Calculated properties

La<sub>4</sub>Bi<sub>2</sub>SbN<sub>2</sub> in C2/m, No. 12 by r²SCAN+rVV10 -> ⟨ε<sub>2</sub>^inter⟩ (800–2500 nm) 6.4
TaPt<sub>14</sub>Cu in P4/mmm, No. 123 by r2SCAN -> ⟨ε<sub>2</sub>^inter⟩ (800–2500 nm) 70
MoPd<sub>4</sub>Pt<sub>3</sub> in Pmmn, No. 59 by r2SCAN -> ⟨ε<sub>2</sub>^inter⟩ (800–2500 nm) 87
Nb<sub>5</sub>Mn<sub>4</sub>Fe in P4/mmm, No. 123 by r2SCAN -> ⟨ε<sub>2</sub>^inter⟩ (800–2500 nm) 30
Zr<sub>3</sub>Ta<sub>2</sub>Ga<sub>3</sub> in P6<sub>3</sub>/mcm, No. 193 by r2SCAN -> ⟨ε<sub>2</sub>^inter⟩ (800–2500 nm) 28
LaZrGa<sub>3</sub> in Cmcm, No. 63 by r2SCAN -> ⟨ε<sub>2</sub>^inter⟩ (800–2500 nm) 25
Cu<sub>3</sub>Au<sub>4</sub>Zn<sub>2</sub> in C2/m, No. 12 by r2SCAN -> ⟨ε<sub>2</sub>^inter⟩ (800–2500 nm) 35
LaHfCo in P4/nmm, No. 129 by r2SCAN -> ⟨ε<sub>2</sub>^inter⟩ (800–2500 nm) 21